Computed values

* ferroelectric lithium niobate, initial space group R3c: SevenNet-l3i5+D3(BJ) (machine-learned potential) energy relative to the R3̄ phase -26.97 meV per atom
* perovskite-type Mn₄C (Pm3̄m), under biaxial strain of -3% in the (111) plane: SevenNet-l3i5 (machine-learned potential) average volume per atom 10.3 Å^3/atom